Simulation summary

We ran transition-state theory on optB88-vdW//r2SCAN+rVV10 on the reaction Mo(CO)6 → MoC6O6* (in which its C bonds to the surface's O) on aminated monoclinic HfO2(001), with 3.8 bridging NH2 and 3.8 bridging OH per nm² (1.06 nm² cell, gas at 10 Pa) (remark: r2SCAN+rVV10 missed its lab check on sticking probabilities; the product can fall back, so it assumes a further step that takes 1 s; the slab has a lower form; with estimated vibrations) and found that its log10 of the net rate per site in s⁻¹ at 150 °C, ignoring competing reactions is -12.8, its log10 of the net rate per site in s⁻¹ at 250 °C, ignoring competing reactions is -13.1, its log10 of the net rate per site in s⁻¹ at 350 °C, ignoring competing reactions is -13.3 and its log10 of the net rate per site in s⁻¹ at 450 °C, ignoring competing reactions is -13.5.